formula & space group & case & theory & remark & result \\
\hline
In$_{2}$GaN$_{3}$ & P3m1, No. 156 & magnesium at the indium position (MgIn) (site 2 of 2), doped with 25% magnesium & DFT (PBEsol) & doubtful: the moment doesn't fit the electron count, so bands are partly filled on this k-mesh & total spin moment per cell 0.754 Bohr magnetons; maximum spin magnetic moment on a single atom 0.496 Bohr magnetons \\
tetragonal tungsten trioxide & P4/ncc, No. 130 & vanadium at the tungsten position, 1 out of 8 & LDA+U & doubtful & total spin moment per cell 0.328 Bohr magnetons; maximum spin magnetic moment on a single atom 0.052 Bohr magnetons \\
GeBiSbTe4 & - & point defect Hf_{Sb} in a sheet, site fraction 1/4 & DFT (PBE) & doubtful & total spin moment per cell 0.333 Bohr magnetons; maximum spin magnetic moment on a single atom 0.059 Bohr magnetons \\
silicon & - & neutral silicon interstitial (Si$_{i}$), 54-atom simulation cell & HSE03 & doubtful & total spin moment per cell 2 Bohr magnetons \\
In3GaSe3S & P3m1 & neutral Ga-on-S antisite, 32-atom cell & PBE+D3(BJ) & doubtful: the moment doesn't fit the electron count, so bands are partly filled on this k-mesh & total spin moment per cell 0.778 Bohr magnetons; maximum spin magnetic moment on a single atom 0.104 Bohr magnetons \\
rhombohedral lanthanum oxyfluoride & R$\bar{3}$m, No. 166 & neutral interstitial copper (Cu$_{i}$), 24-atom simulation cell & DFT (PBEsol) & - & total spin moment per cell 1 Bohr magnetons; maximum spin magnetic moment on a single atom 0.207 Bohr magnetons \\
CdZnSiO$_{4}$ & I2$_{1}$2$_{1}$2$_{1}$, No. 24 & indium at the silicon position (InSi), 1 out of 4 & DFT (PBEsol) & doubtful & total spin moment per cell 1 Bohr magnetons \\
Si2N2O & Cmc21 & Sb substituting for Si, 1 in 12 & DFT (PBEsol) & - & total spin moment per cell 1 Bohr magnetons; maximum spin magnetic moment on a single atom 0.213 Bohr magnetons \\